| Compound | System | Theory | Remark | Result |
|---|---|---|---|---|
| bare Mo(110) slab | MoO2Br2 adsorbed on a full inhibitor layer of acetic acid (bound by AcOH → C2H3O* + O* + ½ H2; 3.9 per nm²), 1.54 nm² slab cell, gas phase at 10 Pa | transition-state theory on rev-vdW-DF2//r2SCAN+rVV10 | not checked against measurements; with estimated vibrations | log10(θ) at adsorption-desorption equilibrium for the intact molecule, 400 °C, reactions ignored -2.1 |
| a-Al2O3 slab with 7.2 surface OH per nm² | MoCl5 adsorbed on a full inhibitor layer of HCOOH (bound by HCOOH + OH* → CHO2* + H2O; 4.5 per nm²), less one molecule per cell,, 1.11 nm² slab cell, gas phase at 10 Pa | transition-state theory on HSE06-D3(BJ)//r2SCAN+rVV10 | not checked against measurements; one patch of a glass that a learned potential made; the slab has a lower form; with estimated vibrations | log10(θ) at adsorption-desorption equilibrium for the intact molecule, 400 °C, reactions ignored -1.5 |
| bare W(110) slab | Mo(CO)6 adsorbed on a full inhibitor layer of methanesulfonic acid (bound by MeSO3H → CH3SO3* + ½ H2; 6.1 per nm²), less one molecule per cell,, 1.48 nm² slab cell, gas phase at 10 Pa | transition-state theory on r2SCAN+rVV10 | not checked against measurements; the reference layer relaxed to a lower form; with estimated vibrations | log10(θ) at adsorption-desorption equilibrium for the intact molecule, 250 °C, reactions ignored -9.4 |
| bare Pt(111) slab | HfCl4 adsorbed on a full inhibitor layer of aniline (bound by aniline → aniline*; 1.8 per nm²), 1.67 nm² slab cell, gas phase at 10 Pa | transition-state theory on rev-vdW-DF2//r2SCAN+rVV10 | not checked against measurements; it binds more strongly between the inhibitors; rates may be too high at low temperature; with estimated vibrations | log10(θ) at adsorption-desorption equilibrium for the intact molecule, 250 °C, reactions ignored -2.3 |